Simulation summary

ionizing electron–AlH3(PH3) collision producing AlH3 + PH3⁺ + 2e in the gas phase
functional: PBE0-D3(BJ)//ωB97X-D3(BJ)
remark: not checked against measurements
thermodynamic threshold energy at 0 K: 10.38 eV